Computed values

A 2D sheet of tetragonal AlI2Pd4Ru (I4/mmm) (layer count 1) was studied in PBE+D3(BJ), where its energy of formation equals -0.30 eV per atom.